Simulation summary

Calculations on 2H-MoS2:Br (P63/mmc, 6.25% S-site substitution, [Br] = 2.3×10²¹ cm⁻³) (periodically doped bulk layered solid, neutral dopants, cell held at the pristine r2SCAN+rVV10 size and shape, no spin-orbit interaction) with LAK on r2SCAN+rVV10 geometries (remark: not checked against measurements; its carriers are neither clearly free nor bound) yield an energy of the conduction valley at K relative to the band edge (undoped host) of 0.039 eV.